Simulation summary

With PBEsol on HSE06 geometries, we obtain for an O vacancy with added N (charge +5; 1.9 Å into the amorphous InGaZnO4 from the interface; nearest its centre are N at 0.0 Å, O at 1.2 Å and O at 1.3 Å) in a stack of a-Al2O3-coated a-InGaZnO4 (remark: atoms' shifts narrowly missed their lab check; one small model of the interface; includes a wider rearrangement of the stack; an unsure alignment; atoms move off their sites; the passivant doesn't stay bonded at the defect) an initial-state Ga 2p binding-energy shift caused by the defect (one atom 3.4 Å from the defect's centre) of 0.53 eV, an initial-state O 1s binding-energy shift caused by the defect (one atom 3.5 Å from the defect's centre) of 0.73 eV, an initial-state In 3d binding-energy shift caused by the defect (one atom 3.7 Å from the defect's centre) of 0.86 eV and an initial-state O 1s binding-energy shift caused by the defect (one atom 3.7 Å from the defect's centre) of 0.52 eV.
Calculations on an O vacancy (charge 0; 2.7 Å into the amorphous InGaZn4O7 from the interface; nearest its centre are Ga at 1.5 Å, Zn at 1.7 Å and Zn at 2.0 Å) in a stack of a-HfO2-coated a-InGaZn4O7 with PBEsol on HSE06 geometries (remark: atoms' shifts narrowly missed their lab check; one small model of the interface) yield an initial-state Ga 2p binding-energy shift caused by the defect (one atom 1.5 Å from the defect's centre) of 0.45 eV, an initial-state Zn 2p binding-energy shift caused by the defect (one atom 1.7 Å from the defect's centre) of 0.65 eV, an initial-state Zn 2p binding-energy shift caused by the defect (one atom 2.0 Å from the defect's centre, the lower in value of 2 sorts there) of 0.46 eV, an initial-state Zn 2p binding-energy shift caused by the defect (one atom 2.0 Å from the defect's centre, the higher in value of 2 sorts there) of 0.56 eV, an initial-state O 1s binding-energy shift caused by the defect (one atom 2.6 Å from the defect's centre) of -0.02 eV and an initial-state O 1s binding-energy shift caused by the defect (one atom 2.7 Å from the defect's centre, the lower in value of 2 sorts there) of 0.05 eV.
With PBEsol on HSE06 geometries, we obtain for a Ga dangling bond (backed by three N) with added F (charge 0; at the interface at the Ga face (0001) of GaN; nearest its centre are F at 0.9 Å, Ga at 0.9 Å and N at 2.2 Å) in a stack of SiO2 on the polar faces of GaN (remark: atoms' shifts narrowly missed their lab check; one small model of the interface) an initial-state Ga 2p binding-energy shift caused by the defect (one atom 0.9 Å from the defect's centre) of 0.06 eV, an initial-state N 1s binding-energy shift caused by the defect (one atom 2.2 Å from the defect's centre) of -0.04 eV, an initial-state N 1s binding-energy shift caused by the defect (one atom 2.4 Å from the defect's centre) of 0.13 eV, an initial-state N 1s binding-energy shift caused by the defect (one atom 2.5 Å from the defect's centre) of 0.24 eV, an initial-state O 1s binding-energy shift caused by the defect (one atom 3.0 Å from the defect's centre) of 0.03 eV and an initial-state Ga 2p binding-energy shift caused by the defect (one atom 3.1 Å from the defect's centre) of 0.04 eV.
With PBEsol on HSE06 geometries, we obtain for interstitial H (charge -1; 4.5 Å into the Al0.25Ga0.75N from the interface at the N face (000-1) of Al0.25Ga0.75N; nearest its centre are H at 0.0 Å, Al at 1.7 Å and Al at 1.8 Å) in a stack of Al0.25Ga0.75N capped with SiO2 on its polar surfaces (remark: atoms' shifts narrowly missed their lab check; one small model of the interface) an initial-state Ga 2p binding-energy shift caused by the defect (one atom 3.7 Å from the defect's centre) of -0.42 eV.
Calculations on an O vacancy with added 2 F (charge 0; 0.2 Å into the amorphous HfO2 from the interface; nearest its centre are F at 1.1 Å, F at 1.3 Å and Hf at 1.9 Å) in a stack of a-HfO2-coated a-InGa3Zn2O8 with PBEsol on HSE06 geometries (remark: atoms' shifts narrowly missed their lab check; one small model of the interface; includes a wider rearrangement of the stack; a lower structure may be missing) yield an initial-state Ga 2p binding-energy shift caused by the defect (one atom 3.5 Å from the defect's centre) of 0.05 eV, an initial-state O 1s binding-energy shift caused by the defect (one atom 3.6 Å from the defect's centre, the 3rd highest in value of 3 sorts there) of -0.41 eV, an initial-state O 1s binding-energy shift caused by the defect (one atom 3.6 Å from the defect's centre, the 2nd highest in value of 3 sorts there) of -0.03 eV, an initial-state O 1s binding-energy shift caused by the defect (one atom 3.6 Å from the defect's centre, the highest in value of 3 sorts there) of 0.03 eV, an initial-state O 1s binding-energy shift caused by the defect (one atom 3.8 Å from the defect's centre) of -0.13 eV and an initial-state Hf 4f binding-energy shift caused by the defect (one atom 3.9 Å from the defect's centre) of 0.12 eV.